Computed values

[optB88-vdW//rev-vdW-DF2] CH3C(CH)CHC(C)CH2 adsorbed on Ru(10-15) (remark: the same calculation in rev-vdW-DF2 missed its lab check): formation energy ΔE_f with respect to gaseous CH4 and H2 = 4.79 eV
[r2SCAN ΔSCF] amorphous GaZnO_x (Ga/Zn = 1/1), O atom (neighbours Ga at 1.82 Å (which has 4 O), Ga at 1.94 Å (3 O), Ga at 1.96 Å (5 O); 2.8 Å from the defect) at an O vacancy (charge 0; the missing O was bonded to 3 Ga; nearest metals Ga at 1.5 Å, Ga at 1.7 Å, Ga at 2.7 Å, Zn at 3.1 Å and Zn at 3.2 Å) (remark: not checked against measurements; a learned potential made the glass): O 1s binding energy relative to the average for oxygen in the defect-free film = 0.13 eV
[r2SCAN-D4//PBE0-D3(BJ)] gas-phase reaction BH2(NiPr2) → BH + HNiPr2 (remark: not checked against measurements; the program warned about an electronic state): ΔH_rxn at 298 K = 520.4 kJ mol⁻¹
[scalar-relativistic CCSD(T)] an isolated pair of neutral K and Br atoms, lowest electronic state found, head-on collision, by centre-of-mass energy (remark: not checked against measurements): distance of closest approach at 1 eV = 1.990 Å, distance of closest approach at 3 eV = 1.896 Å, distance of closest approach at 10 eV = 1.689 Å, distance of closest approach at 30 eV = 1.396 Å, distance of closest approach at 100 eV = 1.065 Å, distance of closest approach at 300 eV = 0.789 Å